Calculated properties

When Mn on Ga's site next to P on N's site in wurtzite GaN (P63mc) (charge 0, C3v symmetry, local vibrational mode: the highest of 2, mainly a stretch of Mn-P, in a phonon gap) is calculated with PBEsol at r2SCAN's lattice (remark: its lab check passed, but had no case like this), the harmonic frequency is 452 cm⁻¹.

We ran r2SCAN+rVV10 on the band of the symmetric Si-Cl stretch of Cl bonded to Si (the 2nd highest in wavenumber of 3 such; one mode per cell) at the reacting site after the step O-H* + Si2Cl6 → O-Si(SiCl3)Cl2* + HCl (SiCl3 = trichlorosilyl) on amorphous InGaZnO4 surface carrying 6.9 × 10¹⁴ OH/cm² (cell covering 1.2 square nanometres) (remark: such values missed their lab check in r2SCAN+rVV10; one small patch, and a learned potential made the glass; the product may have lower forms) and found that its harmonic vibrational frequency is 453 cm⁻¹ and its harmonic vibrational frequency upon H-to-D isotopic substitution is 453 cm⁻¹.

We ran rev-vdW-DF2 on the band of the antisymmetric deformation of CH3 bonded to C (mixed with the scissor of CH2 bonded to C and N; 3 modes per cell) at the reacting site after the step O-H* + (O)2Hf(NEtMe)2* → (O)3Hf(NEtMe)* + HNEtMe (earlier: Hf(NEtMe)4 binds at O-H and loses NEtMe as HNEtMe, then the grafted group loses NEtMe as HNEtMe to another O-H) on amorphous SiO2 surface carrying 4.1 × 10¹⁴ OH/cm² (cell covering 1.5 square nanometres) (remark: such values missed their lab check in r2SCAN+rVV10; one small patch, and a learned potential made the glass; the product may have lower forms) and found that its harmonic vibrational frequency (intensity-weighted average) is 1439 cm⁻¹.

We ran r2SCAN+rVV10 on the band of the rock of CH3 bonded to Mo and Si (the 3rd highest in wavenumber of 3 such; one mode per cell) at the reacting site after the step SiMe3(NMe2) → SiMe3* + NMe2* on clean Mo(110) (cell covering 1.1 square nanometres) (remark: such values missed their lab check in r2SCAN+rVV10; the product may have lower forms) and found that its harmonic vibrational frequency is 708 cm⁻¹ and its harmonic vibrational frequency upon H-to-D isotopic substitution is 534 cm⁻¹.